Calculated properties

DFT (PBEsol) predicts that wolframite indium tantalate has an energy of formation of -2.44 eV per atom.
PBE+D3 gives In4Sb3P [P-43m, #215] an energy of formation of -0.13 eV per atom.
PET-MAD-S 1.6 (machine-learned potential) gives Sc4InN5 [R-3m, #166] an energy of formation of -1.77 eV per atom.
PET-OMat-S (machine-learned potential) predicts that TaWS4 [Cm, #8] (remark: doubtful: it includes the strain energy of another functional's geometry) has an energy of formation of -0.91 eV per atom.
PET-OMat-S+D3(BJ) (machine-learned potential) predicts that HfZr3Se8 [P-3m1, #164] has an energy of formation of -1.35 eV per atom.
WC gives Pd4Si3Ge [Pm, #6] an energy of formation of -0.56 eV per atom.
DFT (r2SCAN) gives FeTeSe [Pmn2_1, #31] an energy of formation of -0.16 eV per atom.
rev-vdW-DF2 gives a two-dimensional crystal of alpha-germanium selenide [Pnma, #62] (1 layer thick) an energy of formation of -0.13 eV per atom.
r2SCAN+D3(BJ)-ATM gives Nb2AsP [Imm2, #44] an energy of formation of -0.98 eV per atom.
MACE-MPA-0 (machine-learned potential) gives Y2Sc3N5 [I4/mmm, #139] an energy of formation of -1.81 eV per atom.
DFT-LDA predicts that Cd2PbHg3S3Se3 [P31m, #157] has an energy of formation of -0.38 eV per atom.
DFT (PBE) gives SiGe [P1, #1] an energy of formation of 0.18 eV per atom.
rev-vdW-DF2 gives a two-dimensional crystal of NbW2S6 [Cm, #8] (1 layer thick) (remark: doubtful: it includes the strain energy of another functional's geometry) an energy of formation of -0.98 eV per atom.
DFT (PBEsol) gives PbSO3 [P21/m] an energy of formation of -1.38 eV per atom. Experimentally, PbSO3 (phase not stated) has a formation enthalpy of -669.9 kJ/mol, or -1.389 eV/atom (298 K).
DFT (PBE) gives Ge2Sb2SeTe4 [Cm, #8] an energy of formation of -0.09 eV per atom.
MACE-MPA-0 (machine-learned potential) predicts that ScInO3 [R32] has an energy of formation of -2.68 eV per atom.
RPBE predicts that BaZrAl4SiGe3 [Pm, #6] (remark: doubtful: it includes the strain energy of another functional's geometry) has an energy of formation of -0.18 eV per atom.
MACE-MPA-0 (machine-learned potential) predicts that WMoB4 [R3m, #160] has an energy of formation of -0.40 eV per atom.
PET-OMAD-S (machine-learned potential) predicts that ScAlN2 [Cm, #8] has an energy of formation of -1.62 eV per atom.
DFT (PBEsol) gives Li4H8O4BrCl3 [Pm, #6] an energy of formation of -1.42 eV per atom.
PET-OMat-S (machine-learned potential) predicts that a two-dimensional crystal of Nb3SnSe8 has an energy of formation of -0.64 eV per atom.
DFT (PBEsol) predicts that In2AlGa2As5 [P1] has an energy of formation of -0.28 eV per atom.
PET-MAD-S 1.6 (machine-learned potential) predicts that SrCaF4 [R-3m] has an energy of formation of -4.26 eV per atom.
PBE+D3 gives In3Ga5P6AsSb [Cm, #8] (remark: doubtful: it includes the strain energy of another functional's geometry) an energy of formation of -0.29 eV per atom.